Q: What does r²SCAN+U+rVV10 give for Br3ClMnTl2 [#71]?
A: The energy above the ground-state hull is 30 meV/atom, the mass per unit volume is 5.75 g/cm^3 and the formation energy E_f calculated with spin–orbit coupling (SOC) is -1.093 eV/atom.

Task: estimate the DFT (r2SCAN) result for intermetallic BaCa3Mg4 [#123].
Answer: real permittivity ε′ at 633 nm -5.7 and ε″(633 nm) 11

Task: estimate the DFT (r2SCAN) result for intermetallic BaAuIn2Sn [#44].
Answer: ħω_p 4.51 eV, √⟨v_F²⟩ 7.53 ×10⁵ m/s, bulk resistivity × electron mean free path 19.2 ×10⁻¹⁶ Ω m², ωp,min 3.44 eV, ħω_p (max) 5.08 eV and ρλ product along the best axis 14.8 ×10⁻¹⁶ Ω m²

Task: estimate the DFT (r2SCAN) result for MgRh2P2 (magnesium rhodium phosphide) [#139].
Answer: G 54.3 GPa, E-modulus 147 GPa, ν 0.35, mass per unit volume 6.56 g/cm^3, inverse volume compressibility 167 GPa and universal elastic anisotropy (AU) 0.47